Computed values

the reaction HCl* → Cl* + H* on Al/Ir-terminated IrAl(110) precovered with 7.8 Cl per nm², 1.02 nm² cell
functional: harmonic transition-state theory on rev-vdW-DF2
remark: this method missed its lab check on clean surfaces' barriers; the barrier may be too high, as the path starts above the reactants' lowest state; the layer rearranges into a higher form than its reference, and a lower one may exist
log10 of the forward rate constant in s⁻¹ at 200 °C: 3.6
log10 of the forward rate constant in s⁻¹ at 300 °C: 4.9
log10 of the forward rate constant in s⁻¹ at 400 °C: 5.8
decadic logarithm of the reactive sticking coefficient at 300 °C in the absence of blocking by the layer: -7.8

reaction Ir(MeCp)(cod)* + O* → Ir(cyclo[C(CH2)CHCHCHCH])(cod)* + OH* on Ir(100), cod: 1,5-cyclooctadiene
functional: harmonic transition-state theory on rev-vdW-DF2
remark: this method missed its lab check on barriers
common logarithm of the rate constant of the forward reaction in s⁻¹ per site, at 200 °C and unit coverages: 8.8
common logarithm of the rate constant of the forward reaction in s⁻¹ per site, at 300 °C and unit coverages: 9.4
common logarithm of the rate constant of the forward reaction in s⁻¹ per site, at 400 °C and unit coverages: 9.8

the reaction SiH2I2* → SiHI2* + H* on Si-terminated tetragonal WSi2(112) precovered with 5.6 I per nm², 1.24 nm² cell
functional: harmonic transition-state theory on r2SCAN+rVV10//rev-vdW-DF2
remark: the same calculation in rev-vdW-DF2 missed its lab check on clean surfaces' barriers; the surface itself rearranges; the layer has a lower arrangement that the search missed; the barrier may be too high, as the path starts above the reactants' lowest state; the layer rearranges into a higher form than its reference, and a lower one may exist; may include a further rebuilding of the surface; a lower path, on which other bonds change too, may exist
log10 of the forward rate constant in s⁻¹ at 200 °C: -13.3
log10 of the forward rate constant in s⁻¹ at 300 °C: -8.8
log10 of the forward rate constant in s⁻¹ at 400 °C: -5.6

dissociation of SiHN(C(CH₃)(NCH₃))(CH₃)* into Me-amd* and SiH* on Co/Si-terminated CoSi₂(110), Me-amd: N,N'-dimethylacetamidinate
functional: harmonic transition-state theory on rev-vdW-DF2
remark: this method missed its lab check on barriers; the barrier may be too low, as DFT didn't follow the whole path; an earlier saddle may be higher
log10 of the forward rate constant in s⁻¹ at 200 °C: 9.9
log10 of the forward rate constant in s⁻¹ at 300 °C: 10.5
log10 of the forward rate constant in s⁻¹ at 400 °C: 10.9
log10 of the site-normalized backward rate constant in s⁻¹ at unit coverages, 300 °C: 4.4

elementary step SiH₃SiHSiH₃* → SiH₃SiH* + SiH₃* over (Ni,Si)-terminated NiSi(010) indexed with b < a < c
functional: harmonic transition-state theory on RPBE//rev-vdW-DF2
remark: the surface itself rearranges; an adsorbate has partly split
log10 of the forward rate constant in s⁻¹ at 200 °C: 10.6
log10 of the forward rate constant in s⁻¹ at 300 °C: 11.1
log10 of the forward rate constant in s⁻¹ at 400 °C: 11.4

reaction Ru(EtCp)2* → Ru(cyclo[C(CH2CH3)CCHCHCH])(EtCp)* + H* on Ru(10-15) precovered with 5.9 CO per nm², 1.69 nm² cell
functional: harmonic transition-state theory on RPBE//rev-vdW-DF2
remark: an adsorbate's ring lies on the surface, and has nearly left its metal; the barrier may be too low, as DFT didn't follow the whole path; may be too fast, as any rise to the separated fragments isn't counted; the reactant is unbound in this method, so this means little
log10 of the forward rate constant in s⁻¹ at 200 °C: 11.5
log10 of the forward rate constant in s⁻¹ at 300 °C: 11.8
log10 of the forward rate constant in s⁻¹ at 400 °C: 12.0

ring-opening reaction of cyclo[C(CH₃)(NCH₃)N(CH₃)Si]* to adsorbed SiC(CH₃)(NCH₃)₂ over Ni(111)
functional: harmonic transition-state theory on RPBE//rev-vdW-DF2
remark: a bond is so stretched that an adsorbate may be little more than its pieces; probably too high; only an estimate, as no saddle converged; further bonds break past the saddle
log10 of the forward rate constant in s⁻¹ at 200 °C: -0.9
log10 of the forward rate constant in s⁻¹ at 300 °C: 1.5
log10 of the forward rate constant in s⁻¹ at 400 °C: 3.2

SiCl₄* dissociation to SiCl₃* + Cl* on the (100) face of Ni-terminated δ-Ni₂Si, axes chosen so that b < a < c, carrying 13.4 Si per nm², 1.05 nm² cell
functional: harmonic transition-state theory on r2SCAN+rVV10//rev-vdW-DF2
remark: the same calculation in rev-vdW-DF2 missed its lab check on clean surfaces' barriers; the saddle is mainly another motion than the bond's breaking
log10 of the forward rate constant in s⁻¹ at 200 °C: 6.3
log10 of the forward rate constant in s⁻¹ at 300 °C: 7.3
log10 of the forward rate constant in s⁻¹ at 400 °C: 8.1
log10 of the reactive sticking probability at 300 °C: -4.8

H₂(ads) → 2 H(ads) on Al-terminated RuAl(100), I precoverage 5.6 nm⁻², 1.07 nm² cell
functional: harmonic transition-state theory on RPBE//rev-vdW-DF2
remark: a stray imaginary mode, so a lower structure may lie near
log10 of the forward rate constant in s⁻¹ at 200 °C: -1.6
log10 of the forward rate constant in s⁻¹ at 300 °C: 0.3
log10 of the forward rate constant in s⁻¹ at 400 °C: 1.6

scission of surface-bound CH₂C(O)CHCO into surface-bound CH₂C(CH)O and CO on Pt(111)
functional: harmonic transition-state theory on r2SCAN+rVV10//rev-vdW-DF2
remark: the same calculation in rev-vdW-DF2 missed its lab check on barriers
log10 of the forward rate constant in s⁻¹ at 200 °C: 3.7
log10 of the forward rate constant in s⁻¹ at 300 °C: 5.6
log10 of the forward rate constant in s⁻¹ at 400 °C: 6.9
log10 of the site-normalized backward rate constant in s⁻¹ at unit coverages, 300 °C: 0.1

the reaction Si3H8* → SiH3SiH2SiH2* + H* on Co/Si-terminated CoSi(100) precovered with 13.7 Si per nm², 1.17 nm² cell
functional: harmonic transition-state theory on optB88-vdW//rev-vdW-DF2
remark: the same calculation in rev-vdW-DF2 missed its lab check on clean surfaces' barriers
log10 of the forward rate constant in s⁻¹ at 200 °C: 4.4
log10 of the forward rate constant in s⁻¹ at 300 °C: 5.7
log10 of the forward rate constant in s⁻¹ at 400 °C: 6.6
log10 of the site-normalized backward rate constant in s⁻¹ at unit coverages, 300 °C: -2.6
log10 of the reactive sticking probability at 300 °C: -5.2

reaction Al(CH3CH(CH2)CH3)(iPr-amd)* → Al(CH3CH(CH2)CH3)* + iPr-amd* on Al/Cu-terminated η2-CuAl(001) (axes b < c < a), iPr-amd: N,N'-diisopropylacetamidinate
functional: harmonic transition-state theory on rev-vdW-DF2
remark: this method missed its lab check on barriers
log10 of the forward rate constant in s⁻¹ at 200 °C: 3.5
log10 of the forward rate constant in s⁻¹ at 300 °C: 5.4
log10 of the forward rate constant in s⁻¹ at 400 °C: 6.7
log10 of the site-normalized backward rate constant in s⁻¹ at unit coverages, 300 °C: 5.8

surface reaction HCHO* → HCO* + H* over Rh(111) in the presence of 1.9 adsorbed acac groups per nm², 1.57 nm² cell, acac: acetylacetonate
functional: harmonic transition-state theory on RPBE//rev-vdW-DF2
log10 of the forward rate constant in s⁻¹ at 200 °C: 12.9
log10 of the forward rate constant in s⁻¹ at 300 °C: 12.9
log10 of the forward rate constant in s⁻¹ at 400 °C: 13.0
log10 of the site-normalized backward rate constant in s⁻¹ at unit coverages, 300 °C: 8.9

the reaction Al(CH3)3* + ZrBr4* → Al(CH3)3Br* + ZrBr3* on Al-terminated D023-ZrAl3(110)
functional: harmonic transition-state theory on rev-vdW-DF2
remark: this method missed its lab check on barriers; close to its periodic image, so may depend on the cell's size
common logarithm of the rate constant of the forward reaction in s⁻¹ per site, at 200 °C and unit coverages: -4.1
common logarithm of the rate constant of the forward reaction in s⁻¹ per site, at 300 °C and unit coverages: -1.1
common logarithm of the rate constant of the forward reaction in s⁻¹ per site, at 400 °C and unit coverages: 1.0
log10 of the site-normalized backward rate constant in s⁻¹ at unit coverages, 300 °C: 5.2

fragmentation of surface-bound SiI₃OH into surface-bound SiI₃ and OH on the silicon-terminated (101̄1) face of MoSi₂ in its hexagonal form
functional: harmonic transition-state theory on optB88-vdW//rev-vdW-DF2
remark: the same calculation in rev-vdW-DF2 missed its lab check on barriers; the surface itself rearranges
log10 of the forward rate constant in s⁻¹ at 200 °C: 3.7
log10 of the forward rate constant in s⁻¹ at 300 °C: 5.2
log10 of the forward rate constant in s⁻¹ at 400 °C: 6.2
log10 of the reactive sticking probability at 300 °C: -5.3

the reaction NiCp(NO)* → Ni(Cp)* + NO* on Al-terminated Ni2Al3(10-11)
functional: harmonic transition-state theory on rev-vdW-DF2
remark: this method missed its lab check on barriers; it probably has a faster way to split; only an estimate, as no saddle converged; further bonds break past the saddle
log10 of the forward rate constant in s⁻¹ at 200 °C: 9.4
log10 of the forward rate constant in s⁻¹ at 300 °C: 10.0
log10 of the forward rate constant in s⁻¹ at 400 °C: 10.4
log10 of the site-normalized backward rate constant in s⁻¹ at unit coverages, 300 °C: -10.5
log10 of the reactive sticking probability at 300 °C: 0.0